First-principles data

single interstitial Bi atom in a-Ti₄₇N₃₃O₂₀, seeded in the largest open-volume sites and relaxed, site-averaged by r2SCAN (remark: this method missed its lab check; a learned potential made the glass; other atoms move most in some hops; single hops understate the barrier to diffusion) → migration barrier of the lowest-energy single hop, relative to its starting site 2.54 eV, saddle-point energy of the lowest-barrier hop relative to bulk Bi 4.49 eV
AlSb [F-43m], Nb on Al's site by DD-RSH-CAM → zero-phonon line for hole capture in charge state -1 1.35 eV, relaxation energy for hole capture in charge state -1 0.75 eV, peak photon energy emitted if hole capture by the -1 charge state is radiative 0.59 eV, emission linewidth at 300 K for hole capture by the -1 charge state 0.47 eV
O vacancy capturing one H in amorphous In-Nb-O (In:Nb = 5:1), charge -1, H coordinated by In at 1.79 Å and Nb at 2.19 Å, nearest-neighbour O of H at 2.51 Å by r2SCAN (remark: a learned potential made the glass; this method's wavenumbers just missed their lab check) → ω_max of H (harmonic) 1567 cm^-1, q_Bader(H) -0.46 e
free-standing (001) slab of antipolar orthorhombic (Pbca) ZrO₂ with 6 cation layers, indexed to lattice parameters 10.1, 5.3 and 5.1 Å, clean slab, each 53 Å² surface cell containing 1 O vacancy and 2 Al on outermost-layer Zr sites by r²SCAN+rVV10 (remark: not checked against measurements; the k-mesh can miss a band edge) → ionization energy (IE) on the side nearer the dopant atoms 6.71 eV, ionisation energy of the far face 6.73 eV, depth of the conduction band minimum below the vacuum level of the face near the dopants 3.08 eV, electron affinity of the far surface 3.10 eV, calculated band gap (counting any surface states) 3.63 eV
amorphous indium gallium zinc oxide with an atomic ratio of In:Ga:Zn = 1:4:1, Zn atom (bonded to 5 O; 3.87 Å from the defect) at an O vacancy holding one H (charge -1; as H on metal; the missing O was bonded to 1 In and 2 Ga; nearest metals In at 1.7 Å, Ga at 1.9 Å, Ga at 1.9 Å, Ga at 3.2 Å and Ga at 3.6 Å) by LAK on r²SCAN geometries (remark: such values missed their lab check; a learned potential made the glass; metals trap two of the electrons, and in HSE06 such forms are almost never as stable as charge +1) → nuclear quadrupole coupling constant C_Q of ⁶⁷Zn 18.8 MHz
bare, unpassivated (-111) surface of the monoclinic polymorph of ZrO₂, O atom (bonded to Mo) of intact adsorbed MoOCl4, surface coverage 0.75 nm⁻² by PBEsol ΔSCF on r²SCAN+rVV10 geometries (remark: not checked against measurements; partly dissociated, with a bond stretched by over 18%) → ΔBE(O 1s) vs. O bonded to Mo in MoOCl₄(g) -2.52 eV
bare GaAs(110), band of the Ga-O stretch of O bonded to Ga and Mo (mixed with the skeletal bend at Mo bonded to As, Cl and two O; skeletal bend at Ga bonded to three As and O; one mode per cell) at the reacting site after the step MoO2Cl2 → MoO2Cl* + Cl*, 1.4 nm² cell by PBEsol (remark: not checked against measurements; the product may have lower forms) → IR intensity per cell with the field normal to the surface 0.2 km/mol
bare GaN(10-10), surface Ga atom (bonded to 3 N, and to N of the adsorbate; level with the adsorbate-free surface's top heavy atom) beside intact adsorbed SiMe3(NMe2), coverage 1.01 per nm² by PBEsol ΔSCF on r²SCAN+rVV10 geometries (remark: its lab check passed, but had no case like this; its calibration, in a metal, may not carry over; at best metastable, as a reacted form is lower) → binding energy E_b of the gallium 2p3/2 level with respect to the vacuum level of the surface without adsorbates (calibrated to one measured line) 1121.72 eV
sinoite (Si₂N₂O), Al replacing Si paired with an O-on-N antisite, charge -1, spin 1/2, about C1 symmetry, nucleus: Al with 2 O at 1.71 to 1.74 Å and 2 N at 1.83 to 1.84 Å, part of the defect, 3.65 Å from the atom with the most spin by HSE06 (remark: this charge is never the stable one; the sign means little, as η is near 1) → ²⁷Al nuclear quadrupole coupling constant (NQCC) -2.94 MHz, quadrupolar asymmetry parameter η_Q 0.97
amorphous In-Ga oxide (In:Ga = 2:1), O atom (bonded to 4 In at 2.11 to 2.52 Å), defect-free, quenched sample 3 by r²SCAN with semicore states (remark: such values missed their lab check; a learned potential made the glass) → oxygen-17 quadrupolar coupling C_Q -3.60 MHz
amorphous In-Ga-Zn oxide (In:Ga:Zn = 1:2:1), Ga atom (with a share of the trapped electrons; neighbours O at 1.87, 1.90 and 1.98 Å; nearest metal In at 2.66 Å; 1.6 Å from the defect) at an O vacancy (charge 0; the missing O was bonded to 1 In and 2 Ga; nearest metals Ga at 1.6 Å, In at 1.9 Å, Ga at 2.4 Å, Zn at 2.8 Å and In at 3.6 Å) by LAK on r²SCAN geometries (remark: such values missed their lab check; a learned potential made the glass) → C_Q (e²qQ/h) of ⁷¹Ga 22.8 MHz, η_Q 0.81
gas-phase dissociation GaCl3(NCMe) → GaCl2(NCMe) + Cl, NCMe: acetonitrile by CCSD(T)//ωB97X-D3(BJ) (remark: not checked against measurements) → 0 K bond dissociation energy 4.49 eV
cubic Y₂O₃ [Ia-3], Mn replacing Y, on Y bonded to 6 O at 2.28 Å on average, magnetization 3 μB per cell at charge +1 and 4 μB per cell at charge 0 by HISS (remark: such values missed their lab check) → classical (Franck-Condon) emission energy for radiative electron capture at charge +1 2.52 eV, vertical defect-to-conduction-band transition energy, initial charge 0 5.86 eV
rutile GeO₂ [P4₂/mnm], vanadium replacing Ge, M_tot = 0 μ_B at q = +1, M_tot = 1 μ_B at q = 0 by HSE06 (remark: such values missed their lab check) → ΔE_rel at q = +1, initial geometry q = 0 0.84 eV, electron–phonon coupling strength (Huang–Rhys factor) in charge state +1, from the geometry of charge state 0 17, effective vibrational quantum ħΩ at charge +1 along the generalized coordinate Q between charge states +1 and 0 38 meV, ΔE_rel at q = 0, initial geometry q = +1 1.05 eV, electron–phonon coupling strength (Huang–Rhys factor) in charge state 0, from the geometry of charge state +1 21, effective vibrational quantum ħΩ at charge 0 along the generalized coordinate Q between charge states +1 and 0 42 meV
(100) surface of LiF, ligand transfer F* + Hacac → acac* + HF, which hands acac to a top Li atom (originally bonded to 5 F), in-plane supercell area: 1.18 nm2 by HSE06-D3(BJ)//r²SCAN+rVV10 (remark: not checked against measurements; other bonds change too; the ligand ends on another atom) → reaction energy from the separated reactants to the separated products 0.81 eV
Co diffusion along the coherent interface of Cu(111) with two sheets of h-BN, matched at 1:1 surface cells, rotated by 0°, BN strained by 0.7% and 0.7% by RPBE+D4 (remark: the same calculation in r2SCAN missed its lab check; an idealized interface; its electronic state is unsure; its dispersion energy is unsure) → Co interstitial/interstitialcy migration energy, [-101] direction 0.48 eV, Co interstitial/interstitialcy migration energy, [1-21] direction 0.48 eV